m-HfO2(001), bare and reconstructed, then with O replaced by 2 F at 0.9 per nm², recoil ejection of Hf from the surface, 0 K, 1.06 nm² cell, Hf kicked outward along the normal, 5 Hf-O and 1 Hf-F bonds to the surface, 1.20 Å below the topmost atom by DFT (r2SCAN) → mean Hf–O anchoring bond length, pre-kick 2.09 Å, interatomic distance in the Hf–F bond to the surface before momentum transfer 2.28 Å, Bader effective charge of the struck hafnium atom before momentum transfer 2.61 e, average QTAIM charge of the F atoms directly bonded to it before the impulse -0.77 e, average QTAIM charge of the O atoms directly bonded to it before the impulse -1.28 e